- monoclinic In5Sn (C2/m): r²SCAN unscreened Drude ħω_p 8.95 eV, lowest principal unscreened plasma frequency 8.36 eV, lowest plasmon energy ħω_pl 11.62 eV, −Re(ε)/Im(ε) at a wavelength of 633 nm 1.4, solar absorptivity of the opaque material 13 %, visible transmittance T_vis at a film thickness of 10 nm 13 %
- CeRuIn (C2/m): r²SCAN unscreened Drude ħω_p 2.29 eV, lowest principal unscreened plasma frequency 1.70 eV, lowest plasmon energy ħω_pl 11.92 eV, solar absorptivity of the opaque material 49 %, visible transmittance T_vis at a film thickness of 10 nm 25 %, bandwidth of hyperbolic dispersion 0.00 eV
- tetragonal La5ScAg4 (P4/mmm): r²SCAN unscreened Drude ħω_p 3.38 eV, lowest principal unscreened plasma frequency 2.24 eV, lowest plasmon energy ħω_pl 10.82 eV, −Re(ε)/Im(ε) at a wavelength of 633 nm 0.25, solar absorptivity of the opaque material 39 %, visible transmittance T_vis at a film thickness of 10 nm 31 %
- orthorhombic RhCuAuIn (Pmmm): r²SCAN unscreened Drude ħω_p 4.73 eV, lowest principal unscreened plasma frequency 3.38 eV, −Re(ε)/Im(ε) at a wavelength of 633 nm 0.06, solar absorptivity of the opaque material 42 %, visible transmittance T_vis at a film thickness of 10 nm 29 %, bandwidth of hyperbolic dispersion 0.00 eV
- hexagonal LaPtP (P-6m2): r²SCAN unscreened Drude ħω_p 2.56 eV, lowest principal unscreened plasma frequency 2.15 eV, lowest plasmon energy ħω_pl 14.63 eV, solar absorptivity of the opaque material 57 %, visible transmittance T_vis at a film thickness of 10 nm 35 %, bandwidth of hyperbolic dispersion 0.00 eV
- cubic ordered Hf0.5Ti0.5Ni2 (F-43m): r²SCAN unscreened Drude ħω_p 2.84 eV, lowest plasmon energy ħω_pl 14.80 eV, −Re(ε)/Im(ε) at a wavelength of 633 nm 0.53, solar absorptivity of the opaque material 33 %, visible transmittance T_vis at a film thickness of 10 nm 20 %, mean interband ε″ (800–2500 nm) 60
- Nb2Pd9Te (P4/mmm): r²SCAN unscreened Drude ħω_p 2.72 eV, lowest principal unscreened plasma frequency 2.10 eV, lowest plasmon energy ħω_pl 11.71 eV, solar absorptivity of the opaque material 40 %, visible transmittance T_vis at a film thickness of 10 nm 14 %, bandwidth of hyperbolic dispersion 0.00 eV
- Ti2WRu (P4/mmm): r²SCAN unscreened Drude ħω_p 6.67 eV, lowest principal unscreened plasma frequency 6.02 eV, lowest plasmon energy ħω_pl 12.00 eV, solar absorptivity of the opaque material 38 %, visible transmittance T_vis at a film thickness of 10 nm 18 %, bandwidth of hyperbolic dispersion 0.00 eV